Computed values

## beta-Si3N4 in P63/m, interstitial C, net spin 1 μB at charge -1 and 0 μB at charge -2, in a metastable form at charge -2
HSE06 results
remark: such values missed their lab check
energy released on relaxing charge state -1 from the equilibrium geometry of charge state -2 to its own: 1.73 eV
energy released on relaxing charge state -2 from the equilibrium geometry of charge state -1 to its own: 0.94 eV

## α-aluminum(III) oxide, Sb_Al, N↑ − N↓ equivalent to 1 μB at q = -3 and 0 μB at q = -4, higher-lying local minimum at q = -4
HSE06 results
remark: one charge is never the lowest (negative U); an unsure charge correction; such values missed their lab check
energy released on relaxing charge state -3 from the equilibrium geometry of charge state -4 to its own: 1.61 eV
Huang-Rhys parameter for charge state -3, from the relaxed geometry of charge state -4: 38
1D effective phonon energy ħΩ, charge -3, -3/-4 CCD: 35 meV
energy released on relaxing charge state -4 from the equilibrium geometry of charge state -3 to its own: 1.59 eV
Huang-Rhys parameter for charge state -4, from the relaxed geometry of charge state -3: 35
1D effective phonon energy ħΩ, charge -4, -3/-4 CCD: 38 meV

## InGaZnO₄ (indium gallium zinc oxide) in P2/m, No. 10, Gaᵢ, cation-ordered cell, M = 0 μB at charge +3, M = 1 μB at charge +2, metastable structure in charge state +3
DD-r²SCAN results
remark: the same atoms are lower as another defect; one charge is never the lowest (negative U); such values missed their lab check
energy released on relaxing charge state +3 from the equilibrium geometry of charge state +2 to its own: 1.20 eV
Huang-Rhys parameter for charge state +3, from the relaxed geometry of charge state +2: 31
1D effective phonon energy ħΩ, charge +3, +3/+2 CCD: 34 meV
1D effective phonon energy ħΩ, charge +2, +3/+2 CCD: 34 meV
spectral width of the emission at T = 0 K (h⁺ capture, initial q = +2): 0.53 eV

## GaN (gallium mononitride), (v_Ga + As_N) complex, total magnetization (μB): 1 for q = -2, 0 for q = -3
DD-r²SCAN results
remark: such values missed their lab check
energy released on relaxing charge state -2 from the equilibrium geometry of charge state -3 to its own: 0.50 eV
Huang-Rhys parameter for charge state -2, from the relaxed geometry of charge state -3: 13
1D effective phonon energy ħΩ, charge -2, -2/-3 CCD: 31 meV
energy released on relaxing charge state -3 from the equilibrium geometry of charge state -2 to its own: 0.51 eV
Huang-Rhys parameter for charge state -3, from the relaxed geometry of charge state -2: 14
1D effective phonon energy ħΩ, charge -3, -2/-3 CCD: 30 meV

## β-Ga2O3 in C2/m, Tc on Ga's site, on the Ga site with 6 O neighbours at a mean 2.00 Å, net spin 3 μB at charge +1 and 2 μB at charge 0
r2SCAN results
remark: from an extrapolated curve; such values missed their lab check
energy released on relaxing charge state 0 from the equilibrium geometry of charge state +1 to its own: 0.73 eV
Huang-Rhys parameter for charge state 0, from the relaxed geometry of charge state +1: 13

## monoclinic hafnium(IV) oxide, Ag_Hf, total magnetization (μB): 1 for q = 0, 0 for q = -1
DD-r²SCAN results
remark: one charge is never the lowest (negative U); such values missed their lab check
energy released on relaxing charge state 0 from the equilibrium geometry of charge state -1 to its own: 1.31 eV
Huang-Rhys parameter for charge state 0, from the relaxed geometry of charge state -1: 41
1D effective phonon energy ħΩ, charge 0, 0/-1 CCD: 27 meV
energy released on relaxing charge state -1 from the equilibrium geometry of charge state 0 to its own: 1.50 eV
Huang-Rhys parameter for charge state -1, from the relaxed geometry of charge state 0: 45
1D effective phonon energy ħΩ, charge -1, 0/-1 CCD: 29 meV

## 4H-SiC in P63mc, Ta on Si's site, on the quasi-cubic site of Si, net spin 1 μB at charge 0 and 2 μB at charge -1
HISS results
remark: such values missed their lab check
energy released on relaxing charge state 0 from the equilibrium geometry of charge state -1 to its own: 0.40 eV
Huang-Rhys parameter for charge state 0, from the relaxed geometry of charge state -1: 13
1D effective phonon energy ħΩ, charge 0, 0/-1 CCD: 26 meV
energy released on relaxing charge state -1 from the equilibrium geometry of charge state 0 to its own: 0.36 eV
Huang-Rhys parameter for charge state -1, from the relaxed geometry of charge state 0: 12
1D effective phonon energy ħΩ, charge -1, 0/-1 CCD: 24 meV

## Ge (germanium), Tiᵢ, total magnetization (μB): 2 for q = +2, 3 for q = +1
HISS results
remark: such values missed their lab check
energy released on relaxing charge state +2 from the equilibrium geometry of charge state +1 to its own: 0.05 eV
Huang-Rhys parameter for charge state +2, from the relaxed geometry of charge state +1: 3.4
1D effective phonon energy ħΩ, charge +2, +2/+1 CCD: 16 meV
energy released on relaxing charge state +1 from the equilibrium geometry of charge state +2 to its own: 0.05 eV
Huang-Rhys parameter for charge state +1, from the relaxed geometry of charge state +2: 3.3
1D effective phonon energy ħΩ, charge +1, +2/+1 CCD: 16 meV